At the HISS level, an F-decorated N dangling bond with two Si neighbours near the interface of Si3N4 on the polar surfaces of GaN (interface 1 between GaN (Ga face, (0001)) and amorphous Si3N4, 5.4 Å into the Si3N4) (remark: one site in one model; the glass itself may hold the carrier; a lower structure may be missing; the passivant doesn't stay bonded at the defect; the defect moves or rebonds away from this site; a nearby site is lower; a lower state of another sort isn't counted; the same calculation in HSE06 missed its lab check) shows a defect transition level (0/-1) above EV of GaN of 0.92 eV.
At the TASK level, nitrogen on the oxygen site near the Al2O3/GaN(0001) interface (interface 2 between GaN (N face, (000-1)) and amorphous Al2O3, 1.8 Å into the Al2O3, 3 Al nearest neighbours) (remark: one site in one model; one charge is only metastable; the glass itself may hold the carrier; the same calculation in HSE06 missed its lab check) shows a defect transition level (+1/0) above EV of GaN of -0.26 eV.
According to DFT (r2SCAN), an N vacancy plus H close to the interface between Al2SiO5 and the (0001) face of GaN (depth 0.8 Å in the GaN, N-polar (000-1) face against Al2SiO5, interface 2) (remark: one site in one model; one charge is only metastable; the glass itself may hold the carrier; its depth differs with its charge; the same calculation in HSE06 missed its lab check) has a defect transition level (0/-1) above EV of GaN of 3.14 eV.
At the HISS level, near-interface V_Ga, fully strained (pseudomorphic) Al0.5Ga0.5N on GaN(0001) (in GaN, 3.6 Å from interface 1 (GaN (0001), Ga face, against Al0.5Ga0.5N), 4 N neighbours) (remark: one site in one model; a metastable level in HSE06; a broken-symmetry spin state; the same calculation in HSE06 missed its lab check) shows a defect transition level (+1/0) above EV of GaN of 1.26 eV.
At the HISS level, H_i near the HfO2/GaN(0001) interface (interface 2: HfO2 on the (000-1) N-terminated face of GaN, site 0.1 Å into the GaN, bonded to 1 N at q = +1, to 3 Hf at q = -1) (remark: one site in one model; one charge is only metastable; the H stays a proton, with its electrons on the stack's own atoms; the same calculation in HSE06 missed its lab check) shows a defect transition level (+1/0) above EV of GaN of 4.34 eV.
At the HISS level, an N vacancy with added H near the interface of SiO2 on the polar faces of GaN (5.9 Å into the GaN from interface 2, the N face, (000-1), of GaN against SiO2) (remark: one site in one model; the passivant doesn't stay bonded at the defect; an unsure charge correction; its depth differs with its charge; the same calculation in HSE06 missed its lab check) shows a defect transition level (+4/+2) above EV of GaN of 0.67 eV.
According to DFT (r2SCAN), near-interface V_Ga, fully strained (pseudomorphic) Al0.25Ga0.75N on GaN(0001) (in GaN, 3.6 Å from interface 1 (GaN (0001), Ga face, against Al0.25Ga0.75N), 4 N neighbours) (remark: one site in one model; one charge is only metastable; the defect moves or rebonds away from this site; a broken-symmetry spin state; the same calculation in HSE06 missed its lab check) has a defect transition level (+2/+1) above EV of GaN of -0.05 eV.